## amorphous SiO2 with 4.1 OH per nm², reaction O-H* + O-MoOCl3* → (O)2MoOCl2* + HCl (later ligand exchange; following O-H* + MoOCl4 → O-MoOCl3* + HCl; the grafted Mo is bonded to one O and one OH of the surface), 1.45 nm² cell
r2SCAN+rVV10 results
remark: this method missed its lab check on barriers; one patch of a glass that a learned potential made
activation barrier: 1.11 eV
reverse barrier (from the adsorbed products): 0.70 eV

## Si(100)-(2×1), with one F on each dimer atom, etch step (*Ge)2SiF2 → the surface without it + SiF2(g) (SiF2 leaving; once the site has reacted with 1 F2; Ge in place of two of the site's Si neighbours), 1.18 nm² cell
HSE06-D3(BJ)//r2SCAN+rVV10 results
remark: r2SCAN+rVV10 missed its lab check on barriers; a higher saddle may lie on the way; the saddle covers only part of the step
activation barrier: 2.67 eV
reverse barrier (from the adsorbed products): 0.27 eV
overall barrier (largest rise from any state to a later one, desorption included): 2.96 eV